Simulation summary

Crystal & Space group & Case & Functional & Remark & Surface energy [J/m2] \\
\hline
TiPd2In & P63/mmc & (10-10) surface, 11.4 Å film & PET-MAD-S 1.6 (machine-learned potential) & - & 1.71 \\
Ru3Co2Cu & Amm2 & (010) surface, 3.9 Å film & DFT-r2SCAN & doubtful: it includes the strain energy of another functional's geometry & 2.69 \\
LiCrGe2O6 & C2/c & (001) surface, 10.2 Å film & DFT-r2SCAN & - & 1.33 \\
BaZrN₂ & P4/nmm & (100) slab, 8.3-Å-thick slab & DFT-r2SCAN & - & 1.02 \\
Au3AgSn2 & Cmcm & (010) surface, 7.6 Å film & HSE12s & doubtful: it includes the strain energy of another functional's geometry & 0.66 \\
MgAu₂Sn & Fm3̄m & (110) slab, 9.5-Å-thick slab & optB86b-vdW & doubtful: it includes the strain energy of another functional's geometry & 0.73 \\
Sr4Bi2O & I4mm & (100) surface, 7.5 Å film & MACE-MPA-0 (machine-learned potential) & doubtful & 0.61 \\
Y₂Sc₂Ge₂N & I4/mmm & (100) slab, 8.5-Å-thick slab & DFT-r2SCAN & - & 1.46 \\
CoCuAl & P2₁/m & (100) slab, 7.7-Å-thick slab & r2SCAN+rVV10 & doubtful: it includes the strain energy of another functional's geometry & 2.13 \\
Zr₅Zn & P4/mmm & (110) slab, 4.5-Å-thick slab & DFT-r2SCAN & - & 1.52 \\
Pd₂Ag₅ & C2/c & (001) slab, 11.0-Å-thick slab & r2SCAN+SOC & doubtful: it includes the strain energy of another functional's geometry & 1.32 \\
BaOsF₆ & R3̄ & (112̄0) slab, 7.5-Å-thick slab & DFT-PBEsol & - & 0.18 \\
BaSrGe3 & Cmcm & (100) surface, 9.7 Å film & DFT-r2SCAN & - & 0.83 \\
LaAlWO₆ & P312 & (112̄0) slab, 7.6-Å-thick slab & PET-OMat-S (machine-learned potential) & - & 1.25 \\
Y3IrO & Cmcm & (100) surface, 5.5 Å film & DFT-PBEsol & - & 1.33 \\
rutile iridium oxide & - & (100) slab, 6.7-Å-thick slab & DFT-r2SCAN & doubtful: it includes the strain energy of another functional's geometry & 2.34 \\